Simulation summary

monoclinic Al3InB2P2As4 (C2) by MACE-MPA-0+D3(BJ) (machine-learned potential) => enthalpy of formation -0.09 eV atom⁻¹
cubic ordered InSe0.25S0.75 (Pm-3m) by LDA => enthalpy of formation -0.53 eV atom⁻¹
alpha-cristobalite GeO2 (P41212) by LAK => enthalpy of formation -1.79 eV atom⁻¹; vs experiment: GeO2 (phase not stated): formation enthalpy = -538 kJ/mol (298 K)
AgGaOS (Pmm2) by r²SCAN+D3(BJ) (remark: doubtful: it includes the strain energy of another functional's geometry) => enthalpy of formation -0.89 eV atom⁻¹